When P on O's site in α-Al2O3 in R-3c (net spin 0 μB at charge +5 and 1 μB at charge +4) is calculated with HSE06 (remark: it has rearranged away from the named sites; an unsure charge correction), the mass-weighted displacement ΔQ between charge states +5 and +4 is 1.60 amu^½ Å and the largest atomic displacement between the +5 and +4 charge states is 0.17 angstrom.
When the gas-phase reaction CoCp(CO) + B(OH)(OSiH3)2 → CoH(OB(OSiH3)2)Cp(CO) (second reactant: a molecular model of boron's hydroxyl; surface modeled: silica) is calculated with ωB97X-D3(BJ), the Δ‡S at 298 K and 1 bar (triplet path, vs. separated reactants) is -172.1 J/(mol K) and the zero-point energy contribution to the activation enthalpy relative to the separated reactants on the triplet pathway is -13.5 kJ mol⁻¹.
When the reaction Hf(NMe2)4 → C8H23HfN4* + H* (by C-H scission; Hf(NMe2)4 = tetrakis(dimethylamido)hafnium) at a full inhibitor layer of CF3COOH (bound by CF3COOH → C2O2F3* + ½ H2; 6.3 per nm²) on bare ruthenium(0001) (1.57 nm² supercell, gas pressure 10 Pa) is calculated with transition-state theory on r2SCAN+rVV10 (remark: not checked against measurements; a higher saddle may lie on the way; other bonds change too; the inhibitors move aside, over an unknown barrier; with estimated vibrations), the decadic logarithm of the reverse reaction rate constant, k in s⁻¹, at 250 °C is 0.7 and the log10 of the reactive uptake coefficient at 250 °C is -27.6.
We ran r2SCAN molecular dynamics on one impact of a neutral 25 eV Ar atom on initially bare Si(100), with buckled dimers (p(2×2)), after adding 10.2 Cl per nm² (incident along the normal, aimed at a point 0.1 Å from the middle of the widest gap between the top atoms, on a line that passes 0.29 Å from Cl 1.1 Å below the top and 0.60 Å from Si 3.0 Å below the top, slab at 0 K, depths below the host's highest atom, negative above it) (remark: one trajectory, not a mean) and found that its ΔE_pot(t = 350.9 fs) is 12.58 eV and its ΔE_pot(t = 434.9 fs) is 10.61 eV.
We ran PBEsol on the coincidence interface of Rh(111) with N-terminated wurtzite AlN(000-1) (4:3 coincidence cell, rotation angle 30°, AlN strained by -0.1% and -0.1%) (remark: the same calculation in r2SCAN missed its lab check; an idealized interface) and found that its work of adhesion is 3.62 J m-2.
We ran r2SCAN+rVV10 on (hexafluoroacetylacetonato)(vinyltrimethylsilane)copper adsorbed on bare Cu(111) (molecular adsorption, coverage 0.67 nm⁻²) (remark: partly dissociated, with a bond stretched by over 18%) and found that its E_def(surface) is 0.06 eV, its ΔE_def of the adsorbate is 1.36 eV, its interaction energy of the deformed adsorbate and surface is -3.07 eV and its nonlocal dispersion contribution to the adsorption energy is -1.09 eV.
We ran r2SCAN on r2SCAN+rVV10 geometries on a surface Hf atom (bonded to 6 O, and to F of the adsorbate; 3.3 Å below the adsorbate-free surface's top heavy atom) beside intact adsorbed BF3 on amorphous HfO2 surface at a coverage of 6.7 OH per nm² (coverage 0.84 × 10¹⁴ cm⁻²) (remark: one small patch, and a learned potential made the glass; a bond of the surface opens) and found that its ground-state Bader charge of Hf is 2.64 e and its Bader charge of Hf with the core hole (hole charge included) is 2.78 e.
We ran B2GP-PLYP-D3(BJ)//ωB97X-D3(BJ) on the gas-phase dissociative electron attachment e⁻ + MoO2I → MoOI + O⁻ (remark: not checked against measurements) and found that its thermochemical reaction threshold ΔE(0 K) is 5.15 eV.
When the gas-phase reaction In(tBu)Cl2 → InHCl2 + Me2C=CH2 is calculated with CCSD(T)//PBE0-D3(BJ) (remark: not checked against measurements), the enthalpy of reaction at 298 K is 92.5 kJ mol⁻¹.
We ran optB88-vdW//rev-vdW-DF2 on CHCHCHC adsorbed on the N/Ti-terminated TiN(100) surface (remark: the same calculation in rev-vdW-DF2 missed its lab check) and found that its formation energy ΔE_f with respect to gaseous CH4 and H2 is 6.01 eV.
We ran rev-vdW-DF2 on CoCp2 adsorbed on Ir(111), with a quarter layer of O in fcc hollows (2×2) (coverage 0.98 per nm², intact) (remark: not checked against measurements) and found that its E_ad (negative values indicate attraction to the surface) is -1.83 eV.
When the second transition state in the aqueous oxidation of the Si-Si bond of Si(SiH3)F2-SiH3 (a cluster model of silicon) by H2O2 with H3O⁺ (3 further explicit waters, etchant at 1 mol/L, its parts already together, multistep oxidation; at this point: Si-O forms, Si-Si breaks, O-O breaks and H transfer) is calculated with B3LYP-D4/C-PCM, the d(Si–Si) for the bond to the leaving group is 2.450 angstrom and the imaginary frequency magnitude is 325 1/cm.
When an O atom (bonded to 1 In, 1 Ga and 1 Zn; 3.21 Å from the defect) at interstitial H (charge -1; as H on metal; nearest metals In at 1.8 Å, Zn at 2.2 Å, Zn at 2.9 Å, Zn at 2.9 Å and Ga at 3.1 Å) in amorphous In-Ga-Zn-O (In:Ga:Zn = 1:3:2) is calculated with r2SCAN (remark: such values missed their lab check; a learned potential made the glass; usually not the lowest form at this charge; includes a lasting rearrangement of the glass), the oxygen-17 quadrupolar coupling C_Q is 5.34 MHz and the electric field gradient asymmetry parameter is 0.14.
When an In atom (bonded to 5 O and 1 H; to 6 O without the defect; 2.11 Å from the defect) at an O vacancy holding one H (charge -1; as H on metal; the missing O was bonded to 2 In and 1 Zn; nearest metals Zn at 1.8 Å, In at 2.1 Å, In at 2.3 Å, In at 3.3 Å and In at 3.4 Å) in amorphous In-Ga-Zn-O (In:Ga:Zn = 2:1:3) is calculated with LAK on r2SCAN geometries (remark: such values missed their lab check, which had only other elements; a learned potential made the glass; metals trap two of the electrons, and in HSE06 such forms are almost never as stable as charge +1; includes a lasting rearrangement of the glass), the indium-115 quadrupolar coupling C_Q is 280 MHz.
We ran rev-vdW-DF2 on CF3C(O)CC(CF3)O* → CF2C(O)CC(CF3)O* + F* on the Al-terminated θ-CuAl2(001) surface (remark: this method missed its lab check) and found that its forward activation barrier from the adsorbed reactant is 0.03 eV.
When the gas-phase dissociation WO(OMe)2 → WO(OMe) + OCH3 is calculated with ωB97M-V//ωB97X-D3(BJ) (remark: not checked against measurements), the D_0 is 4.92 eV.